Calculated properties

an N dangling bond (backed by two Al and one Ga) with added F near the interface of SiO2 on the polar faces of Al0.25Ga0.75N, 1.0 Å into the Al0.25Ga0.75N from interface 2, the N face, (000-1), of Al0.25Ga0.75N against SiO2 by DFT-HSE06 (remark: one site in one model; a lower structure may be missing; the passivant doesn't stay bonded at the defect; the defect moves or rebonds away from this site; this method missed its lab check) -> 0/-1 trap level above the Al$_{0.25}$Ga$_{0.75}$N valence band edge 1.90 eV, -1/-2 trap level above the Al$_{0.25}$Ga$_{0.75}$N valence band edge 2.28 eV
missing Al atom near the interface of an Al$_2$O$_3$ film on Al$_{0.25}$Ga$_{0.75}$N(0001), 3.4 Å into Al$_{0.25}$Ga$_{0.75}$N from interface 1, Ga-face Al$_{0.25}$Ga$_{0.75}$N (0001) / Al$_2$O$_3$, 4-fold N coordination by DFT-HSE06 (remark: one site in one model; a metastable level; the defect moves or rebonds away from this site; this method missed its lab check) -> +3/+2 trap level above the Al$_{0.25}$Ga$_{0.75}$N valence band edge 0.90 eV, trap level (+3/+2) below E$_C$ of Al$_{0.25}$Ga$_{0.75}$N 2.81 eV, thermodynamic transition level ε(+3/+2) relative to the valence band maximum of amorphous Al$_2$O$_3$ 1.12 eV, (+3/+2) charge transition level below the CBM of amorphous Al$_2$O$_3$ 4.32 eV
Al on Si's site near the interface of Si3N4 on the polar faces of Al0.25Ga0.75N, 1.7 Å into the amorphous Si3N4 from interface 1, the metal face, (0001), of Al0.25Ga0.75N against Si3N4, at a site bonded to 4 N by HISS (remark: one site in one model; the same calculation in HSE06 missed its lab check) -> 0/-1 trap level above the Al$_{0.25}$Ga$_{0.75}$N valence band edge 1.62 eV